## Sr<sub>2</sub>RhSbO<sub>6</sub> in R-3, rhombohedral
DFT (r2SCAN) results
calculated band gap: 0.8 eV

## Li<sub>2</sub>Rh<sub>4</sub>Bi<sub>3</sub> in P6<sub>3</sub>/mcm, hexagonal
r²SCAN+rVV10 results
net magnetization: 0.1 μ_B/atom

## MoP<sub>2</sub> in Cmc2<sub>1</sub>, orthorhombic
DFT (r2SCAN) results
net magnetization: 0.0 μ_B/atom

## NbPtGe in Pnma, orthorhombic
DFT (r2SCAN) results
net magnetization: 0.0 μ_B/atom

## SrPtAl in Pnma, orthorhombic
r²SCAN, for the best-conducting or the mean polarisation results
remark: above a zero of ε1 at 7.08 eV that is too damped to count
lowest plasmon energy for the most conductive or the average polarisation: 12.39 eV

## PaRhGa<sub>2</sub> in Cmcm, orthorhombic
DFT (r2SCAN) results
D<sub>calc</sub>: 10.93 g cm⁻³
energy above the convex hull of competing phases: 27 meV/atom
cohesive energy: 5.07 eV per atom
total density of states (TDOS) at E<sub>F</sub>: 0.36 per eV per atom

## ordered Sr<sub>0.5</sub>Ca<sub>0.5</sub>TeO<sub>3</sub> in P2<sub>1</sub>/m, monoclinic
r²SCAN, averaged at 300 K results
avg. m<sub>h</sub>*: 1.58 m0

## PbZrO<sub>3</sub> in R-3, rhombohedral
DFT (r2SCAN) results
D<sub>calc</sub>: 6.58 g cm⁻³
energy above the convex hull of competing phases: 71 meV/atom
cohesive energy: 6.08 eV per atom
measured: PbZrO3 (Pbam): density = 8.3 g/cm³